Relaxed structures from a DFT study of cyclo[CH2CHCHCHCHCH] adsorbed on Pt(111)

They can include metastable forms and reference structures, such as a clean host or a free molecule. Learned potentials proposed many of the starting structures, and made any amorphous part.

A slab (C6H7Pt76), relaxed in rev-vdW-DF2 with the first 38 atoms held:
89
Lattice="12.1874 0 0 -6.0937 10.5546 0 0 0 25" pbc="T T F"
Pt 0 0 6
Pt 4.811 0.555 6
Pt 9.622 1.111 6
Pt 2.245 1.667 6
Pt 7.056 2.222 6
Pt -0.321 2.777 6
Pt 4.49 3.333 6
Pt 9.301 3.889 6
Pt 1.924 4.444 6
Pt 6.735 5 6
Pt -0.641 5.555 6
Pt 4.169 6.111 6
Pt -3.207 6.666 6
Pt 1.604 7.222 6
Pt 6.414 7.777 6
Pt -0.962 8.333 6
Pt 3.849 8.888 6
Pt -3.528 9.444 6
Pt 1.283 9.999 6
Pt 3.207 0.37 8.283
Pt 8.018 0.926 8.283
Pt 0.641 1.481 8.283
Pt 5.452 2.037 8.283
Pt 10.263 2.592 8.283
Pt 2.886 3.148 8.283
Pt 7.697 3.703 8.283
Pt 0.321 4.259 8.283
Pt 5.132 4.814 8.283
Pt -2.245 5.37 8.283
Pt 2.566 5.925 8.283
Pt 7.377 6.481 8.283
Pt 0 7.036 8.283
Pt 4.811 7.592 8.283
Pt -2.566 8.147 8.283
Pt 2.245 8.703 8.283
Pt -5.132 9.258 8.283
Pt -0.321 9.814 8.283
Pt 4.49 10.369 8.283
Pt 1.605 0.185 10.527
Pt 6.428 0.736 10.523
Pt 11.228 1.287 10.533
Pt 3.86 1.86 10.534
Pt 1.282 2.965 10.529
Pt 3.519 4.628 10.54
Pt -1.598 6.838 10.55
Pt 3.209 7.375 10.537
Pt -4.157 7.944 10.549
Pt 0.652 8.501 10.529
Pt 5.46 9.05 10.526
Pt -1.921 9.627 10.529
Pt 2.894 10.162 10.525
Pt 8.678 2.418 10.563
Pt 6.112 3.536 10.569
Pt -1.303 4.075 10.599
Pt 8.352 5.179 10.604
Pt 0.91 5.719 10.602
Pt 5.798 6.258 10.589
Pt 4.813 0.565 12.824
Pt 9.643 1.018 12.816
Pt 2.264 1.672 12.829
Pt 7.029 2.158 12.796
Pt -0.26 2.727 12.811
Pt 4.504 3.338 12.832
Pt 1.929 4.439 12.844
Pt 4.178 6.097 12.848
Pt 1.611 7.204 12.841
Pt 6.416 7.787 12.824
Pt -0.921 8.375 12.803
Pt 3.864 8.849 12.828
Pt -3.522 9.495 12.822
Pt 1.304 9.97 12.826
Pt -6.078 10.533 12.832
Pt 9.33 3.757 12.949
Pt -3.178 6.782 12.873
Pt 6.787 5.013 13.017
Pt -0.697 5.577 13.033
C -1.764 5.542 14.948
C -2.836 6.586 14.928
C 8.527 3.84 14.991
C -2.261 4.16 15.017
C 7.477 4.882 15.027
H 8.239 2.824 15.278
H -2.471 7.557 15.288
H -1.562 3.389 15.353
H 6.572 4.538 15.548
H 7.293 7.011 15.456
H -0.878 5.757 15.566
C 8.023 6.196 15.568
H 8.188 6.062 16.662

A slab (C6H7Pt76), relaxed in rev-vdW-DF2 with the first 38 atoms held:
89
Lattice="12.1874 0 0 -6.0937 10.5546 0 0 0 25" pbc="T T F"
Pt 0 0 6
Pt 4.811 0.555 6
Pt 9.622 1.111 6
Pt 2.245 1.667 6
Pt 7.056 2.222 6
Pt -0.321 2.777 6
Pt 4.49 3.333 6
Pt 9.301 3.889 6
Pt 1.924 4.444 6
Pt 6.735 5 6
Pt -0.641 5.555 6
Pt 4.169 6.111 6
Pt -3.207 6.666 6
Pt 1.604 7.222 6
Pt 6.414 7.777 6
Pt -0.962 8.333 6
Pt 3.849 8.888 6
Pt -3.528 9.444 6
Pt 1.283 9.999 6
Pt 3.207 0.37 8.283
Pt 8.018 0.926 8.283
Pt 0.641 1.481 8.283
Pt 5.452 2.037 8.283
Pt 10.263 2.592 8.283
Pt 2.886 3.148 8.283
Pt 7.697 3.703 8.283
Pt 0.321 4.259 8.283
Pt 5.132 4.814 8.283
Pt -2.245 5.37 8.283
Pt 2.566 5.925 8.283
Pt 7.377 6.481 8.283
Pt 0 7.036 8.283
Pt 4.811 7.592 8.283
Pt -2.566 8.147 8.283
Pt 2.245 8.703 8.283
Pt -5.132 9.258 8.283
Pt -0.321 9.814 8.283
Pt 4.49 10.369 8.283
Pt 1.603 0.184 10.518
Pt 6.404 0.745 10.539
Pt 11.22 1.304 10.532
Pt 3.839 1.849 10.531
Pt 8.652 2.413 10.524
Pt 1.275 2.971 10.536
Pt 6.089 3.525 10.532
Pt 3.519 4.638 10.532
Pt 5.773 6.302 10.536
Pt 3.205 7.415 10.523
Pt 5.461 9.077 10.531
Pt 2.879 10.186 10.528
Pt -1.28 4.097 10.557
Pt 8.351 5.209 10.574
Pt 0.939 5.747 10.558
Pt -1.609 6.862 10.609
Pt -4.146 7.932 10.603
Pt 0.613 8.517 10.574
Pt -1.906 9.601 10.6
Pt 12.164 0.033 12.838
Pt 4.795 0.636 12.834
Pt 9.619 1.123 12.83
Pt 2.228 1.712 12.836
Pt 7.033 2.246 12.836
Pt -0.328 2.779 12.831
Pt 4.471 3.367 12.831
Pt 9.271 3.843 12.793
Pt 1.93 4.457 12.831
Pt 6.689 5.004 12.822
Pt 4.167 6.131 12.834
Pt 1.663 7.244 12.791
Pt 6.354 7.822 12.836
Pt 3.842 8.926 12.832
Pt -3.589 9.539 12.802
Pt 1.304 10.05 12.822
Pt -0.639 5.554 12.905
Pt -3.295 6.703 13.028
Pt -0.962 8.433 13.023
C -1.024 6.062 14.928
C -2.491 5.949 15.002
C -0.472 7.425 14.998
H 9.288 4.954 15.204
C -3.334 7.089 15.156
H 0.602 7.512 15.191
C -1.299 8.576 15.152
H -3.355 9.254 15.234
H -0.464 5.294 15.477
H 7.828 6.91 15.493
H -0.814 9.496 15.491
C -2.733 8.404 15.58
H -2.765 8.45 16.692

A slab (C6H7Pt76), relaxed in rev-vdW-DF2 with the first 38 atoms held:
89
Lattice="12.1874 0 0 -6.0937 10.5546 0 0 0 25" pbc="T T F"
Pt 0 0 6
Pt 4.811 0.555 6
Pt 9.622 1.111 6
Pt 2.245 1.667 6
Pt 7.056 2.222 6
Pt -0.321 2.777 6
Pt 4.49 3.333 6
Pt 9.301 3.889 6
Pt 1.924 4.444 6
Pt 6.735 5 6
Pt -0.641 5.555 6
Pt 4.169 6.111 6
Pt -3.207 6.666 6
Pt 1.604 7.222 6
Pt 6.414 7.777 6
Pt -0.962 8.333 6
Pt 3.849 8.888 6
Pt -3.528 9.444 6
Pt 1.283 9.999 6
Pt 3.207 0.37 8.283
Pt 8.018 0.926 8.283
Pt 0.641 1.481 8.283
Pt 5.452 2.037 8.283
Pt 10.263 2.592 8.283
Pt 2.886 3.148 8.283
Pt 7.697 3.703 8.283
Pt 0.321 4.259 8.283
Pt 5.132 4.814 8.283
Pt -2.245 5.37 8.283
Pt 2.566 5.925 8.283
Pt 7.377 6.481 8.283
Pt 0 7.036 8.283
Pt 4.811 7.592 8.283
Pt -2.566 8.147 8.283
Pt 2.245 8.703 8.283
Pt -5.132 9.258 8.283
Pt -0.321 9.814 8.283
Pt 4.49 10.369 8.283
Pt 11.234 1.3 10.53
Pt 8.653 2.409 10.528
Pt 1.283 2.962 10.518
Pt 6.083 3.522 10.539
Pt -1.287 4.082 10.531
Pt 3.518 4.628 10.531
Pt 8.332 5.191 10.524
Pt 0.955 5.749 10.536
Pt 5.769 6.302 10.532
Pt 3.199 7.416 10.532
Pt 5.453 9.08 10.536
Pt 2.884 10.193 10.522
Pt 1.627 0.155 10.602
Pt 6.386 0.741 10.575
Pt 3.867 1.825 10.601
Pt -1.6 6.876 10.558
Pt -4.156 7.986 10.573
Pt 0.62 8.525 10.557
Pt -1.929 9.64 10.609
Pt 12.129 0.044 12.836
Pt 9.616 1.149 12.832
Pt 2.184 1.76 12.803
Pt 7.077 2.273 12.821
Pt -0.343 2.81 12.837
Pt 4.474 3.416 12.833
Pt 9.3 3.901 12.829
Pt 1.909 4.49 12.836
Pt 6.713 5.024 12.836
Pt -0.647 5.557 12.83
Pt 4.151 6.146 12.831
Pt -3.235 6.62 12.794
Pt 1.612 7.235 12.831
Pt 6.371 7.782 12.822
Pt 3.848 8.909 12.834
Pt 1.344 10.022 12.791
Pt -0.952 8.336 12.905
Pt 4.808 0.659 13.024
Pt -3.611 9.477 13.025
C -1.324 8.852 14.928
C -2.788 8.716 15.001
C -0.793 10.225 14.997
C 4.455 0.807 15.153
H 2.388 1.451 15.237
H -3.181 7.714 15.197
C -3.65 9.842 15.153
H 0.279 10.329 15.194
H 4.923 1.736 15.491
H -0.75 8.094 15.477
H -4.671 9.644 15.491
C 3.023 0.611 15.581
H 2.989 0.653 16.693
